Calculated properties

Ti4Rh5Zn (space group P4/mmm) | DFT (r2SCAN) | unscreened free-electron (Drude) plasma energy: 4.21 eV | smallest eigenvalue of the unscreened plasma frequency tensor: 1.49 eV | energy of the lowest plasmon mode: 11.54 eV | absorptance averaged over the solar spectrum in the opaque limit: 46 % | visible light transmittance of a 10 nm film: 25 % | width of the hyperbolic frequency range: 0.00 eV
MgIr4Zn2Ga (space group P4/mmm) | DFT (r2SCAN) | shear modulus μ: 103 GPa | modulus of elasticity in tension: 267 GPa | Poisson ratio (ν): 0.29 | ρ_calc: 14.9 g/cm³ | inverse volume compressibility: 214 GPa | Ranganathan–Ostoja-Starzewski anisotropy index: 0.25